| Crystal | Symmetry | Method | Remark | Highest-frequency Γ mode without LO–TO splitting [cm^-1] |
|---|---|---|---|---|
| BaSrAgBi | F-43m | DFT-LDA | without LO-TO splitting | 102 |